DFT results

[PBEsol] otherwise hydrogen-saturated 2×1 silicon (001) surface, band of the Ge-Si stretch of SiH3 bonded to Ge (2 modes per cell) at the reacting site after the step Si2H6(g) → SiH3* + SiH3* (at the two atoms of one dimer (bare Ge and bare Ge)), supercell cross-section 2.4 nm² (remark: not checked against measurements; the product may have lower forms; rough, from few k-points): per-cell infrared absorption intensity summed over x and y in the surface plane = 0.6 km/mol
[PBEsol] OH-terminated α-cristobalite SiO2(101) with 4.9 single Si-OH groups per nm², band of the O-H stretch of hydrogen-bonded OH bonded to Si (the lower in wavenumber of 2 such; one mode per cell) at the reacting site after the step O-H* + SiPh(OMe)3 → O-SiPh(OMe)2* + MeOH, supercell cross-section 1.6 nm² (remark: not checked against measurements; the product may have lower forms; rough, from few k-points): per-cell infrared absorption intensity summed over x and y in the surface plane = 1600 km/mol
[r²SCAN+rVV10] β-Si3N4(0001) surface terminated with 6.0 NH2 and 6.0 NH per nm², band of the twist of NH2 bonded to two Si (mixed with the Mo-N stretch of N bonded to Mo and Si; the higher in wavenumber of 2 such; one mode per cell) at the reacting site after the step N-H* + MoF6 → N-MoF5* + HF, supercell cross-section 1.5 nm² (remark: not checked against measurements; the product may have lower forms): infrared intensity per cell for polarization perpendicular to the surface = 54 km/mol